Calculated properties

HSE06 hybrid DFT predicts that F on O's site next to Li on Zn's site in InGaZnO4 [P2/m] (Ga and Zn ordered in rows, charge +2, spin 1, on the O site with 3 In and 1 Zn at a mean 2.12 Å, about C1 symmetry, nucleus: Ga with 5 O at 1.85 to 2.09 Å, 1.97 Å from the atom with the most spin, mean of 2 alike) has a nuclear quadrupole coupling constant (NQCC) of gallium-69 of 22.3 MHz, an EFG asymmetry parameter η of 0.71, a local spin population from Voronoi analysis of -0.011 electrons, an integrated s spin density inside the atomic PAW sphere of -0.004 electrons, a PAW-sphere p spin population of the atom of -0.009 electrons and a d-orbital spin population in the atom's PAW sphere of -0.001 electrons.

PBEsol on HSE06 geometries gives Pt<sub>Ga</sub> in Ga1 N1 (charge 0, spin 3/2, about C3v symmetry, nucleus: Ga with 4 N at 1.93 to 1.95 Å, 3.2 Å from the atom with the most spin, mean of 3 alike) (remark: the sign means little, as η is near 1) a nuclear quadrupole coupling constant (NQCC) of gallium-69 of 4.83 MHz.

r2SCAN on HSE06 geometries predicts that N on O's site next to N on O's site in beta-Ga2O3 [C2/m] (charge -1, spin 1/2, on the O site with 3 Ga at a mean 1.87 Å and the O site with 3 Ga at a mean 1.87 Å, about C2h symmetry, nucleus: Ga with 1 N at 1.85 Å and 3 O at 1.85 to 1.88 Å, 1.85 Å from the atom with the most spin, mean of 4 alike) (remark: this charge is never the stable one) has a nuclear quadrupole coupling constant (NQCC) of gallium-69 of -26.8 MHz and a local spin population from Voronoi analysis of -0.001 electrons.